the reaction SiHN(C(CH3)(NCH(CH3)2))(CH(CH3)2)* → iPr-amd* + SiH* on Ni/Si-terminated NiSi(010) (axes b < a < c) (iPr-amd: N,N'-diisopropylacetamidinate) was studied in RPBE//rev-vdW-DF2, where its activation barrier relative to the adsorbed reactant equals 0.09 eV.
Within RPBE//rev-vdW-DF2, the reaction N2O* → N2* + O* on Ru(0001) precovered with 1.9 (EtCp) per nm² (1.59 nm² cell) (remark: not checked against measurements) is found to have a surface reaction energy ΔE, each adsorbate in its own cell of -2.60 eV.
Within RPBE//r2SCAN+rVV10, the reaction HF(g) → F(surface) + 1/2 H2(g) on initially clean Ir(111) after adsorption of 11.8 F atoms per nm² (0.76 nm^2 surface supercell) (remark: r2SCAN+rVV10 missed its lab check) is found to have a mean reaction energy between zero coverage and this coverage of 0.65 eV.
A freestanding 1.89-nm-thick (110)-oriented thin film of cubic rhodium aluminide (RhAl) in Pm-3m (thickness 9 ML, temperature 300 K, current direction [1-10]) was studied in r²SCAN (remark: not checked against measurements), where its ballistic conductance per unit width at E − E_F = -0.2 eV equals 8.58 G₀/nm, its ballistic conductance per unit width at E − E_F = -0.1 eV equals 7.99 G₀/nm, its ballistic conductance per unit width at E − E_F = +0.1 eV equals 8.83 G₀/nm and its ballistic conductance per unit width at E − E_F = +0.2 eV equals 10.2 G₀/nm.
Within transition-state theory on ωB97M-V//r2SCAN+rVV10, the reaction SiH4 → SiH3* + H* on OH-terminated amorphous HfO₂ (6.7 OH nm⁻²) (1.19 nm² surface unit cell, gas-phase pressure of 10 Pa) (remark: r2SCAN+rVV10 missed its lab check on sticking probabilities; a higher saddle may lie on the way; one patch of a glass that a learned potential made; other bonds change too; the product can fall back, so it assumes a further step that takes 1 s; the saddle covers only part of the step; with estimated vibrations) is found to have a lg(r_net / s⁻¹) per site, competing pathways excluded, T = 150 °C of -17.2, a lg(r_net / s⁻¹) per site, competing pathways excluded, T = 250 °C of -16.3, a lg(r_net / s⁻¹) per site, competing pathways excluded, T = 350 °C of -15.7 and a lg(r_net / s⁻¹) per site, competing pathways excluded, T = 450 °C of -15.3.
the gas-phase ion-pair formation e⁻ + SiF3(OEt) → SiF2(OEt)⁺ + F⁻ + e⁻ was studied in B2GP-PLYP-D3(BJ)//ωB97X-D3(BJ) (remark: not checked against measurements), where its thermochemical threshold at 0 K equals 11.28 eV.
Within scalar-relativistic Hartree-Fock, an isolated pair of neutral Rh and Pb atoms (lowest electronic state found, relative to the separate atoms) (remark: not checked against measurements; lacks spin-orbit coupling, which matters here) is found to have a potential energy of interaction with the atoms 1.1 Å apart of 204.1 eV, a potential energy of interaction with the atoms 1.2 Å apart of 134.8 eV, a potential energy of interaction with the atoms 1.3 Å apart of 89.69 eV, a potential energy of interaction with the atoms 1.4 Å apart of 59.94 eV, a potential energy of interaction with the atoms 1.5 Å apart of 39.91 eV and a potential energy of interaction with the atoms 1.6 Å apart of 26.26 eV.
Within scalar-relativistic r2SCAN, a pair of neutral Li and S atoms in vacuum (lowest state found, referenced to the free atoms) (remark: not checked against measurements) is found to have a potential energy of interaction with the atoms 1.2 Å apart of 7.084 eV, a potential energy of interaction with the atoms 1.3 Å apart of 3.892 eV, a potential energy of interaction with the atoms 1.4 Å apart of 1.596 eV, a potential energy of interaction with the atoms 1.5 Å apart of -0.006 eV and a potential energy of interaction with the atoms 1.6 Å apart of -1.092 eV.